Task: estimate the r²SCAN result for borosilicate glass with four B for every 15 Si, containing one interstitial W atom (charge +1 e, most stable site in each amorphous cell, cell-averaged) (remark: this method missed its lab check; the glass is a bond-switching model).
Answer: minimum interatomic distance to W 1.74 Å

Q: What does r²SCAN give for tungsten interstitial in amorphous LaAlO₃ (charge +3 e, most stable site in each amorphous cell, cell-averaged) (remark: this method missed its lab check; a learned potential made the glass)?
A: The minimum interatomic distance to W is 1.85 Å.

Q: What does r²SCAN give for an extra W atom in amorphous SiOₓ with x = 1.5 (charge +1, mean over cells' lowest sites) (remark: this method missed its lab check; the glass is a bond-switching model)?
A: The minimum interatomic distance to W is 2.09 Å.